Calculated properties

crystal	symmetry	method	result
V₂ClF₃	R3̄m, No. 166	r2SCAN meta-GGA	average volume per atom 16.3 Å^3/atom
sodium boride NaB₆	Pm3̄m, No. 221	DFT (PBE)	magnetization M 0.00 μB per atom
Gd2SBr2	R-3m	r2SCAN+rVV10	ΔHf -2.12 eV/atom
NaB₃O₅	C2, No. 5	HSE06 hybrid DFT	magnetization M 0.00 μB per atom